Simulation summary

compound & space group & case & theory & remark & CBM depth below vacuum [eV] \\
\hline
(001)-oriented Mg₂GeO₄ surface & Fddd & 10.8 Å thick film & HSE06 hybrid DFT & - & 3.18 \\
Sr2MnO3F & P4/nmm & (100) surface, 3.8 Å film & optB88-vdW & not the ground state & 3.23 \\
(010)-oriented Nb₂Te₃ surface & P2₁/m & 5.4 Å thick film & r2SCAN meta-GGA & - & 4.52 \\
PtTeCl₂ & P-1 & freestanding sheet, 4 layers thick & TASK & - & 5.43 \\
Mn₂NiO₈ & - & point defect Fe_Mn in a sheet, sublattice concentration 1/6 & DFT (PBEsol) & doubtful & 7.45 \\
ZrMoO4 & I41/amd & (110) surface, 3.5 Å film & HSE06 hybrid DFT & - & 2.44 \\
(100)-oriented FeSO₄ surface & Pmn2₁ & 5.9 Å thick film & GAM & not the ground state & 4.81 \\
(110)-oriented SnTe₂ surface & Pa-3 & 5.3 Å thick film & HSE06 hybrid DFT & doubtful: this k-mesh is coarse for a metal & 3.72 \\
(010)-oriented AcCN₂F surface & P2₁/m & 10.3 Å thick film & DFT (PBEsol) & - & 1.15 \\
(0001)-oriented CmCl₃ surface & P6₃/m & 10.3 Å thick film & r2SCAN meta-GGA & - & 3.83 \\
(11-20)-oriented CdHg₃S₂Te₂ surface & R3m & 10.9 Å thick film & HSE06 hybrid DFT & - & 4.46 \\
(010)-oriented GeSi₂ surface & P2₁/m & 7.8 Å layer with hydrogen surface passivation & DFT (PBEsol) & - & 3.49 \\